First-principles data

Q: What does HSE06 hybrid DFT give for Ni2CoSi [#216]?
A: The lowest optical-branch frequency at the BZ center (negative for an imaginary mode) is 202.7 cm-1.